Task: estimate the r2SCAN meta-GGA result for Ag2USb2S6 [No. 12].
Answer: enthalpy of formation -0.63 eV/atom

Task: estimate the r2SCAN+rVV10 result for Rb3Ru2Br9 [No. 194].
Answer: enthalpy of formation -1.13 eV/atom

Task: estimate the r2SCAN+rVV10 result for FrMg4P3 [No. 123].
Answer: enthalpy of formation -0.80 eV/atom

Task: estimate the r2SCAN meta-GGA result for Gd2YMg3Rh2Pd [No. 38].
Answer: enthalpy of formation -0.64 eV/atom

Task: estimate the r2SCAN+rVV10 result for KCa2Cd2Sb3 [No. 62].
Answer: enthalpy of formation -0.80 eV/atom

Q: What does r2SCAN meta-GGA give for Ti2V4Al3 [No. 12]?
A: The enthalpy of formation is -0.24 eV/atom.

Q: What does r2SCAN+U give for Mo2O2(PO4)(P2O7) [P-1]?
A: The enthalpy of formation is -2.22 eV/atom.

Task: estimate the r2SCAN meta-GGA result for RhAu7 [No. 225].
Answer: enthalpy of formation 0.07 eV/atom

Task: estimate the r2SCAN+U result for CoPtF6 [No. 148].
Answer: enthalpy of formation -1.89 eV/atom

Task: estimate the r2SCAN meta-GGA result for RaPdO3 [No. 194].
Answer: enthalpy of formation -1.60 eV/atom

Task: estimate the r2SCAN+rVV10 result for Ca12Bi4N3S [Im-3m].
Answer: enthalpy of formation -1.29 eV/atom

Task: estimate the r2SCAN+rVV10 result for Fr2KLaCl6 [No. 225].
Answer: enthalpy of formation -2.51 eV/atom